Calculated properties

formula & symmetry & case & method & remark & result \\
\hline
tetragonal V$_8$Mo & I4/mmm & - & PET-MAD-S 1.6 (machine-learned potential) & - & formation energy from the elements -0.05 eV/atom \\
orthorhombic Co$_4$Ru$_2$NiPdCu$_6$ & Amm2 & - & DFT-PBEsol & - & net spin moment 0.32 μB per atom \\
VNi3 & Pmmn & (100) surface, 8.1 Å film & DFT (LDA) & - & WF 5.26 eV \\
cubic VCr$_2$ & Fd$\bar{3}$m & - & MACE-MPA-0 (machine-learned potential) & - & mean atomic volume 12.6 Å^3/atom \\
monoclinic Y$_4$Sn$_3$Si$_5$ & C2 & - & PET-OMAD-S (machine-learned potential) & doubtful: the cell and its end members may not have kept one structure & energy of mixing ΔE$_{mix}$ (reference states: YSi$_2$ and YSn$_2$, both in space group I41/amd) 68.39 meV per atom \\
Sr2CaGa2Ge2 & Immm & neutral Ca vacancy, 35-atom cell & DFT-PBEsol & - & density of states within about 0.4 eV of the Fermi energy 0.311 states/eV per atom \\
tetragonal MnFe$_2$CoNi$_2$ & P4/mmm & (110) face, 3.4 Å thick film & SOGGA & doubtful: it includes the strain energy of another functional's geometry & specific surface energy 2.75 J/m^2 \\
orthorhombic Sc$_3$Cu & Immm & (010) face, 9.5 Å thick film & DFT-r2SCAN & - & density of states within about 0.2 eV of the Fermi energy 1.599 states/eV per atom \\
Ni3AgAl4 & R3m & (11-20) surface, 4.1 Å film & DFT-PBEsol & doubtful: the cells may differ in a second way, such as a distortion that only some of them made, so their differences needn't come from the stated change & specific surface energy 1.43 J/m^2 \\
tetragonal YFeB & P4/nmm & (100) face, 5.3 Å thick film & DFT-PBEsol & - & net spin moment 0.00 μB per atom \\
cubic K$_2$SBr$_6$ & Fm$\bar{3}$m & - & DFT-HSE06 & - & mean atomic volume 31.5 Å^3/atom \\
monoclinic IrSbP & P2$_1$/c & - & DFT-HSE06 & - & mean atomic volume 18.3 Å^3/atom \\